Q: What does LAK + Landauer transport give for the Mo-doped (20-21)[1-210] symmetric tilt grain boundary in hcp Ru (substitutional at Ru site, 4.18 solute atoms/nm²) (remark: the same calculation in r2SCAN missed its lab check on pure metals' clean boundaries; may not be converged)?
A: The excess specific resistance relative to the clean boundary is 0.096 fΩ m², the specific resistance is 0.562 fΩ m², the electron reflection coefficient R (mean) is 45.8 % and the Landauer conductance per unit area is 0.8144 ×10¹⁵ S/m².

Q: What does r2SCAN + Landauer transport give for interstitial carbon impurity at an asymmetric coincidence boundary (Σ33, 33.6°) with (-2 -13 5)/(-3 -3 2) planes in bcc molybdenum (76 sites prescreened with a machine-learned potential, this one at rank 64 from the most stable, 0.72 solute atoms per square nanometre) (remark: this method missed its lab check on pure metals' clean boundaries)?
A: The excess specific resistance relative to the clean boundary is 0.081 fΩ m², the specific resistance is 0.919 fΩ m², the mean electron reflectance with the (-2 -13 5) grain as the incident side is 53.1 %, the mean electron reflectance with the (-3 -3 2) grain as the incident side is 52.4 % and the Landauer conductance per unit area is 0.5739 ×10¹⁵ S/m².

Task: estimate the LAK + Landauer transport result for B-doped Σ5 (210)[001] symmetric tilt grain boundary in fcc Cu (interstitial impurity, 1.17 impurity atoms per nm²) (remark: the same calculation in r2SCAN missed its lab check on pure metals' clean boundaries; may not be converged).
Answer: excess specific resistance relative to the clean boundary 0.027 fΩ m², specific resistance 0.172 fΩ m², electron reflection coefficient R (mean) 16.6 % and Landauer conductance per unit area 0.9630 ×10¹⁵ S/m²